compound & system & theory & remark & result \\
\hline
α-cristobalite SiO2(101) with 4.9 NH2 per nm² & reaction N-H* + SiMe3(NMe2) → N-SiMe3* + HNMe2 (first ligand exchange), 1.63 nm² cell & r2SCAN+rVV10 & the surface is metastable, as it has a lower form & Bader atomic charge Q(H) of the reacting atom in the transition-state structure 0.51 e; Bader atomic charge Q(Si) of the reacting atom in the transition-state structure 2.95 e \\
hydroxylated m-HfO2(-111) (2.3 terminal OH nm⁻², 2.3 bridging OH nm⁻²) & reaction O-H* + O-Hf(MeCp)2(OMe)* → (O)2Hf(MeCp)2* + MeOH (later ligand exchange; following O-H* + Hf(MeCp)2Me(OMe) → O-Hf(MeCp)2(OMe)* + CH4; the grafted Hf is bonded to one O of the surface), 1.31 nm² surface cell & r2SCAN+rVV10 & other bonds change too & Bader atomic charge Q(H) of the reacting atom in the transition-state structure 0.64 e \\